Computed values

With revPBE+D3(BJ), we obtain for the phenacite-type germanium nitride (0001) surface (t_film = 7.7 Å) (remark: doubtful: it includes the strain energy of another functional's geometry) an E_surf of 2.33 J/m2.
With PET-OMat-S (machine-learned potential), we obtain for the PtCu2 (100) surface (I4/mmm, #139) (t_film = 4.1 Å) an E_surf of 1.85 J/m2.
Calculations on the rhodium germanide (100) surface (Pnma, #62) (t_film = 8.5 Å) with DFT (PBEsol) yield an E_surf of 2.25 J/m2.
With r2SCAN meta-GGA, we obtain for the Ni3Cd2Sn2 (001) surface (C2/m, #12) (t_film = 9.8 Å) (remark: doubtful: it includes the strain energy of another functional's geometry) an E_surf of 0.97 J/m2.
Calculations on the Sr3CrN3 (0001) surface (P63/m, #176) (t_film = 5.3 Å) with DFT (PBEsol) (remark: doubtful: it includes the strain energy of another functional's geometry) yield an E_surf of 0.68 J/m2.
With PET-MAD-S 1.6 (machine-learned potential), we obtain for the Pt2GeSi (001) surface (P21, #4) (t_film = 5.4 Å) (remark: doubtful) an E_surf of 0.78 J/m2.
With r2SCAN meta-GGA, we obtain for the HfSnO4 (001) surface (P21/c, #14) (t_film = 5.3 Å) an E_surf of 1.54 J/m2.
With PET-OMat-S (machine-learned potential), we obtain for the ZrSiC2 (11-20) surface (P3m1, #156) (t_film = 8.2 Å) (remark: doubtful: the cells may differ in a second way, such as a distortion that only some of them made, so their differences needn't come from the stated change) an E_surf of 1.08 J/m2.